DFT results

amorphous In-Ga mixed oxide with a molar In-to-Ga ratio of 1:5, Ga atom (bonded to 4 O; 2.89 Å from the defect) at interstitial H (charge -1; as a hydroxyl; nearest metals Ga at 2.4 Å, In at 2.6 Å, Ga at 2.7 Å, Ga at 2.9 Å and Ga at 2.9 Å) | r2SCAN meta-GGA (remark: such values missed their lab check; a learned potential made the glass; metals trap two of the electrons, and in HSE06 such forms are almost never as stable as charge +1) | quadrupole coupling C_Q of ⁷¹Ga: 29.6 MHz | field-gradient asymmetry η: 0.61